Computed values

Al in Fm-3m, cleavage through a sheet of Pb on Al sites in the (111) plane, 3.63 Pb per nm² or 1 per 4 primitive cells of the plane, neutral cell, cut between atomic planes 2.30 Å apart | r²SCAN (remark: not checked against measurements) | W_sep(with Pb) − W_sep(pure) per Pb atom for rigid cleavage: -1.05 eV | theoretical cohesive strength for rigid-block separation: 8.31 GPa | change in peak cohesive stress (σ_max − σ_max,pure)/σ_max,pure: -39.0 %